Computed values

Formula	Symmetry	System	Theory	Remark	Result
Cd4S2SnTe3	#107	-	PET-OMAD-S (machine-learned potential)	-	ΔHf -0.32 eV/atom
BiFO	#166	-	HSE06+D3	doubtful	directionally averaged hole effective mass (harmonic mean) 1.604 m0
CTe2	Cmce	at 3 GPa	PBEsol+D3	-	computed band gap 0.00 eV
PbSnTi4	#187	-	SevenNet-0 (machine-learned potential)	-	second-order elastic constant C44 12.19 GPa; Poisson's ratio (Hill) 0.401; longitudinal sound velocity vl (polycrystalline) 4.221 km/s; shear sound speed (polycrystalline) 1.718 km/s; Debye temperature (elastic) 217.4 K
AsMnNa	#129	pressurized to 4.5 GPa	PBEsol+SOC	-	computed band gap 0.00 eV
Pb3SSe3Zn	#8	-	MACE-MPA-0 (machine-learned potential)	-	lowest zone-center optical phonon frequency (negative if imaginary) 32.30 1/cm
InMn2Pt	#216	at the lattice parameters of Mn2CoIn	SOGGA	-	DOS near EF (about ±0.2 eV) 0.643 states/eV per atom; ⟨vF⟩ 2.782 10⁵ m/s; spin polarization around the Fermi energy -22.83 %; max. atomic spin moment ms 3.194 μ_B
CeCu2Ge2La	#187	at the lattice parameters of LaCeCu2Si2	GGA-PBEsol	doubtful	DOS near EF (about ±0.4 eV) 1.806 states/eV per atom
MgPbSn2Te4	#10	-	HSE	-	computed band gap 0.26 eV
Co6FePd	#25	-	PBEsol+DMFT	-	largest local d moment surviving at long times in the paramagnet 2.186 μ_B; largest unscreened (instantaneous) d-shell local moment 2.579 μ_B
AlLaPd	#12	-	OFR2	-	DOS near EF (about ±0.2 eV) 0.522 states/eV per atom
NiO	Fm-3m	+1.6% biaxial strain in the (001) plane, other dimensions held	r²SCAN	not the ground state	net spin moment 1.00 μB per atom
Ga2NiRh3	#164	-3% uniaxial deformation along [1-100]	MACE-MPA-0 (machine-learned potential)	-	energy relative to the unstrained structure 6.739 meV per atom; uniaxial normal stress (compression negative) -5.731 GPa
Ag2CdSiTe4	#40	-	DFT-LDA	doubtful: it includes the strain energy of another functional's geometry	energy relative to the ordered I-42m structure 78.68 meV per atom
BiO9ScSn2Sr2	#65	-	MS2	-	electron effective mass m* 0.54 m0
Ag4Ni	#139	-	r²SCAN	-	mean atomic volume 15.9 Å3/atom